{"compound": "surface reaction CH3C(CH2)CH3_ads → CH3C(CH)CH3_ads + H_ads on single-crystal Ru(10-15)", "method": "r2SCAN+rVV10//rev-vdW-DF2", "remark": "the same calculation in rev-vdW-DF2 missed its lab check", "transition-state energy relative to the adsorbed reactant [eV]": 0.60, "apparent activation energy relative to the gas-phase reactant [eV]": -1.50}
{"compound": "SiBr3CH3(ads) → SiBr3(ads) + CH3(ads) on W(110)", "method": "rev-vdW-DF2", "remark": "this method missed its lab check; the path may rise further; only an estimate, as no saddle converged; further bonds break past the saddle", "transition-state energy relative to the adsorbed reactant [eV]": 0.13, "apparent activation energy relative to the gas-phase reactant [eV]": -0.81}
{"compound": "the reaction SiH4* → SiH3* + H* on Mo(110) precovered with 2.9 (CH3)3CN per nm²", "system": "1.75 nm² cell", "method": "RPBE//rev-vdW-DF2", "remark": "it may split as it lands", "transition-state energy relative to the adsorbed reactant [eV]": 0.22}
{"compound": "Ti(HCl)NCl* formation from Ti(NH)Cl2* on N/Ti-terminated TiN(100)", "method": "RPBE//rev-vdW-DF2", "transition-state energy relative to the adsorbed reactant [eV]": 2.81}
{"compound": "the reaction Ti(CH3CH(CH3)O)* → Ti(CH3C(CH3)O)* + H* on Al-terminated Al3Ti(110)", "method": "optB88-vdW//rev-vdW-DF2", "remark": "the same calculation in rev-vdW-DF2 missed its lab check; the barrier may be too low, as DFT didn't follow the whole path", "transition-state energy relative to the adsorbed reactant [eV]": 0.87}
{"compound": "Ir(C2H4)2(acac)(a) → Ir(C2H4)2(a) + acac(a) on iridium(111)", "system": "acac: acetylacetonate", "method": "RPBE//rev-vdW-DF2", "remark": "it probably has a faster way to split; DFT didn't follow the whole path; the reactant is unbound in this method, so this means little", "transition-state energy relative to the adsorbed reactant [eV]": 0.32}
{"compound": "AlH2(CH3)* → AlH2* + CH3* on Al/Sc-terminated Al3Sc(111)", "method": "RPBE//rev-vdW-DF2", "transition-state energy relative to the adsorbed reactant [eV]": 0.96, "apparent activation energy relative to the gas-phase reactant [eV]": -0.46}
{"compound": "reaction Co(tmeda)Cl2* → Co(tmeda)Cl* + Cl* on Co/Si-terminated CoSi(100)", "system": "tmeda: tetramethylethylenediamine", "method": "optB88-vdW//rev-vdW-DF2", "remark": "the same calculation in rev-vdW-DF2 missed its lab check; the top lies below the separated reactants or products", "transition-state energy relative to the adsorbed reactant [eV]": 0.13, "apparent activation energy relative to the gas-phase reactant [eV]": -3.52}
{"compound": "surface reaction Ta(CH3O)(NH)(a) → Ta(CH3O)N(a) + H(a) on the N termination of ε-TaN(10-11)", "method": "rev-vdW-DF2", "remark": "this method missed its lab check", "transition-state energy relative to the adsorbed reactant [eV]": 0.72}
{"compound": "elementary step SiH3Br* + * → SiH2Br* + H* on tetragonal WSi2(112) with Si termination", "method": "r2SCAN+rVV10//rev-vdW-DF2", "remark": "the same calculation in rev-vdW-DF2 missed its lab check", "transition-state energy relative to the adsorbed reactant [eV]": 0.40, "apparent activation energy relative to the gas-phase reactant [eV]": -0.02}
{"compound": "the reaction SiHBr3* → SiBr3* + H* on Si-terminated TiSi(210) (axes b < c < a)", "method": "rev-vdW-DF2", "remark": "this method missed its lab check; it probably has a faster way to split", "transition-state energy relative to the adsorbed reactant [eV]": 0.01, "apparent activation energy relative to the gas-phase reactant [eV]": -1.79}
{"compound": "H loss from Si2H6* to form SiH3SiH2* and H* on the Si-terminated (112) facet of tetragonal-phase MoSi2 already carrying 16.9 Si adatoms per nm²", "system": "1.24 nm² cell", "method": "r2SCAN+rVV10//rev-vdW-DF2", "remark": "the same calculation in rev-vdW-DF2 missed its lab check on clean surfaces' barriers; the surface itself rearranges; the layer rearranges into a lower form than its reference; the layer has a lower arrangement that the search missed; counts from the reactant's rearranged layer", "transition-state energy relative to the adsorbed reactant [eV]": 0.43, "transition-state energy relative to the separately adsorbed products [eV]": 1.99}